DFT results

r2SCAN gives CuGa2S4 in I-4, No. 82 (remark: without LO-TO splitting) a highest zone-center phonon frequency of 353 cm-1.

HSE06 predicts that ScInS2 in R3m, No. 160 (-1.2% isotropic strain within the (0001) plane) has a computed band gap of 0.80 eV.

r²SCAN+rVV10 predicts that W2V2CN3 in Cmmm, No. 65 has a formation energy of -0.46 eV/atom.

r2SCAN gives ordered ZnS0.2Te0.8 in R3m, No. 160 (under +3.38% shear between [11-20] and [0001]) a lowest optical phonon at the zone centre (negative if imaginary) of 30.87 cm⁻¹.

PET-OMAD-S (machine-learned potential) predicts that Hf2GaZn3 in R-3m, No. 166 has a bulk modulus of 120 GPa.

r2SCAN gives KBiSn2O6 in P4mm, No. 99 a formation energy of -1.68 eV/atom.

BEEF-vdW gives TiCo2Sn in I4/mmm a net magnetic moment of 0.50 μB/atom. Experimentally, TiCo2Sn (full Heusler, Fm-3m) has a saturation moment per atom of 0.49 μB.

LAK predicts that AlInWO6 in P312, No. 149 has a mean electron effective mass of 1.17 m_e.

r²SCAN+SOC predicts that NbIrCo in P6_3/mmc, No. 194 (external pressure of 4 GPa) has a volume of 13.6 Å³/atom.

PBEsol predicts that YLu3Zr2P6 in Amm2, No. 38 (-0.75% isotropic strain within the (010) plane) has a density of states within about 0.4 eV of the Fermi level of 0.263 states/eV per atom, an energy relative to the unstrained cell of 2.094 meV/atom and a mean in-plane stress, positive in tension of -2.374 GPa.

PET-OMAD-S (machine-learned potential) gives rubidium tellurite in P321, No. 150 (remark: without LO-TO splitting) a highest zone-center phonon frequency of 734 cm-1.

PBEsol predicts that TaCuAg in P4/nmm, No. 129 has a volume of 15.3 Å³/atom.

PET-MAD-S 1.6+D3(BJ) (machine-learned potential) predicts that ordered In0.5Ga0.5Se in P3m1, No. 156 has a volume of 26.8 Å³/atom.

rev-vdW-DF2 gives GeC2O4 in C2/c, No. 15 (remark: doubtful) a mean electron effective mass of 4.06 m_e.

PBEsol predicts that CoAl2 in Fm-3m, No. 225 has a formation energy of -0.28 eV/atom.

PBEsol predicts that TaNO in I4_1md, No. 109 (-3% isotropic strain within the (001) plane) has a lowest optical phonon at the zone centre (negative if imaginary) of 114.1 cm⁻¹.